Calculated properties

HSE06 on r2SCAN+rVV10 geometries predicts that Ti-doped wurtzite GaN with Ti on 18.8% of cation sites and charge-compensating vacancies on 6.25% of cation sites (0 GPa, one Ga<sub>36</sub>Ti<sub>9</sub>N<sub>48</sub> quasirandom supercell, spatially uniform +P to −P switching through P6_3/mmc) (remark: not checked against measurements) has a polarization switching barrier of 288.0 meV per formula unit.
r2SCAN predicts that wurtzite-structure GaN containing 4.17 at.% calcium and 2.08 at.% niobium relative to total cations (0 GPa, one Ga<sub>45</sub>Ca<sub>2</sub>NbN<sub>48</sub> quasirandom supercell, spatially uniform +P to −P switching through P6_3/mmc) (remark: not checked against measurements) has a polarization switching barrier of 431.2 meV per formula unit, a reaction energy of polarization switching, E<sub>final</sub> − E<sub>initial</sub>, without dopant rearrangement of 0.7 meV per formula unit and a half the switched polarization along c of 130.3 μC/cm².
PBEsol gives polar o-Hf<sub>0.5</sub>Zr<sub>0.5</sub>O<sub>2</sub> with 12.5% of the cations replaced by Ga and 3.12% of the O sites left vacant as compensation (unstressed, one Hf<sub>14</sub>Zr<sub>14</sub>Ga<sub>4</sub>O<sub>62</sub> SQS, uniform polarization inversion, SA-type oxygen displacement across the cation planes, Pbcm structure on the path) (remark: not checked against measurements; includes an atom's hop to another site) a polarization switching barrier of 137.8 meV per formula unit, a reaction energy of polarization switching, E<sub>final</sub> − E<sub>initial</sub>, without dopant rearrangement of 16.1 meV per formula unit and a half the switched polarization along c of 75.5 μC/cm².
r2SCAN predicts that wurtzite-structure GaN containing 4.17 at.% magnesium and 4.17 at.% zirconium relative to total cations (stress-free, one Ga<sub>44</sub>Mg<sub>2</sub>Zr<sub>2</sub>N<sub>48</sub> SQS, most favourable unconstrained ferroelectric reversal path identified in a cell of 48 f.u.) (remark: not checked against measurements) has a polarization switching barrier of 107.9 meV per formula unit.
LDA gives wurtzite GaN with Sc on 33.3% of the cation sites, with the dopants filling adjacent basal planes in turn (stress-free, Ga32Sc16N48 cell, lowest unconstrained path found for polarization reversal in 48 formula units) (remark: not checked against measurements) a polarization switching barrier of 76.8 meV per formula unit.
LDA gives wz-GaN with a cation-site Gd concentration of 8.33% ((0001) film, ε<sub>xx</sub> = ε<sub>yy</sub> = +1%, single SQS cell (Ga<sub>44</sub>Gd<sub>4</sub>N<sub>48</sub>), lowest unconstrained switching pathway found, 48 f.u. switched) (remark: not checked against measurements) a polarization switching barrier of 95.8 meV per formula unit.
LDA gives wurtzite GaN with Sc on 8.33% of the cation sites (stress-free, one quasi-random Ga44Sc4N48 cell, uniform polarization reversal through the layered hexagonal structure) (remark: not checked against measurements) a polarization switching barrier of 402.7 meV per formula unit and a reaction energy of polarization switching, E<sub>final</sub> − E<sub>initial</sub>, without dopant rearrangement of -0.1 meV per formula unit.
HSE06 on r2SCAN+rVV10 geometries gives o-HfO<sub>2</sub> (Pca2₁, polar) ((011)-oriented film under -1% epitaxial (biaxial) strain, coherent polarization switching through the tetragonal phase) (remark: not checked against measurements) a polarization switching barrier of 75.4 meV per formula unit.
r2SCAN predicts that wurtzite-structure GaN alloyed with Sc at 25% cation-site occupancy, Sc atoms filling entire columns along c (unstressed, Ga<sub>36</sub>Sc<sub>12</sub>N<sub>48</sub> simulation cell, polarization switching of 48 f.u. along the lowest unconstrained path identified) (remark: not checked against measurements) has a polarization switching barrier of 93.1 meV per formula unit.
PBEsol predicts that wz-Ga<sub>0.75</sub>Sc<sub>0.25</sub>N with a cation-site Al concentration of 16.7% (stress-free, one Ga<sub>28</sub>Sc<sub>12</sub>Al<sub>8</sub>N<sub>48</sub> SQS, most favourable unconstrained ferroelectric reversal path identified in a cell of 48 f.u.) (remark: not checked against measurements) has a polarization switching barrier of 83.8 meV per formula unit.
LDA gives wurtzite-type GaN with scandium on 41.7% of the cation sites, filling adjoining basal planes sequentially (unstressed, Ga<sub>28</sub>Sc<sub>20</sub>N<sub>48</sub> simulation cell, collective (uniform) polarization switching through a layered hexagonal intermediate structure) (remark: not checked against measurements) a polarization switching barrier of 135.7 meV per formula unit and a reaction energy of polarization switching, E<sub>final</sub> − E<sub>initial</sub>, without dopant rearrangement of -1.7 meV per formula unit.
LDA predicts that wz-ZnO with a cation-site Be concentration of 16.7% (0 GPa, one Zn<sub>40</sub>Be<sub>8</sub>O<sub>48</sub> quasirandom supercell, spatially uniform +P to −P switching through P6_3/mmc) (remark: not checked against measurements) has a polarization switching barrier of 185.4 meV per formula unit, a reaction energy of polarization switching, E<sub>final</sub> − E<sub>initial</sub>, without dopant rearrangement of -0.2 meV per formula unit and a half the switched polarization along c of 93.4 μC/cm².
r2SCAN+rVV10 predicts that La,Sc-codoped polar orthorhombic (Pca2_1) Hf<sub>0.5</sub>Zr<sub>0.5</sub>O<sub>2</sub> with La on 6.25% and Sc on 6.25% of the cation sites and compensating vacancies on 3.12% of the O sites (stress-free, one Hf<sub>14</sub>Zr<sub>14</sub>La<sub>2</sub>Sc<sub>2</sub>O<sub>62</sub> SQS, most favourable unconstrained ferroelectric reversal path identified in a cell of 32 f.u.) (remark: not checked against measurements; the polar phase is strongly distorted) has a polarization switching barrier of 83.6 meV per formula unit.
HSE06 on r2SCAN+rVV10 geometries predicts that wurtzite GaN with 6.25% Ca on the cation sublattice compensated by V_N on 2.08% of N sites (0 GPa, one Ga<sub>45</sub>Ca<sub>3</sub>N<sub>47</sub> quasirandom supercell, spatially uniform +P to −P switching through P6_3/mmc) (remark: not checked against measurements) has a polarization switching barrier of 408.7 meV per formula unit.
PBEsol gives polar orthorhombic (Pca21) Hf0.5Zr0.5O2 with B on 6.25% of the cation sites and compensating vacancies on 1.56% of the O sites (stress-free, one quasi-random Hf15Zr15B2O63 cell, lowest unconstrained path found for polarization reversal in 32 formula units) (remark: not checked against measurements) a polarization switching barrier of 66.8 meV per formula unit.
r2SCAN+rVV10 predicts that wurtzite AlN with La on 8.33% of the cation sites (stress-free, one quasi-random Al44La4N48 cell, uniform polarization reversal through the layered hexagonal structure) (remark: not checked against measurements) has a polarization switching barrier of 274.6 meV per formula unit, a reaction energy of polarization switching, E<sub>final</sub> − E<sub>initial</sub>, without dopant rearrangement of 1.0 meV per formula unit and a half the switched polarization along c of 127.3 μC/cm².